Computed values

* monoclinic zirconium oxide [P2₁/c], (Cl_O + Fᵢ) complex, charge +2, on the O site with 3 Zr at 2.05 to 2.16 Å, atom: Cl with 2 O at 1.78 to 2.05 Å and 5 Zr at 2.47 to 3.23 Å, part of the defect: r2SCAN ΔSCF (remark: such values missed their lab check, which had only other elements) ΔEB(Cl 2p) relative to Cl_O (q = +1) 1.82 eV, Cl 2p BE shift due to initial-state effects, relative to the Cl-on-O defect at q = +1 2.20 eV, final-state relaxation contribution to the Cl 2p BE shift (reference: Cl on the O sublattice at charge +1) -0.38 eV